Computed values

## Pd2RaBa3O6 (space group C2)
HSE06 hybrid DFT results
remark: doubtful: the cell and its end members may not have kept one structure
energy of mixing ΔE_mix (reference states: Ra2PdO3 and Ba2PdO3, both in space group Immm): 3.140 meV per atom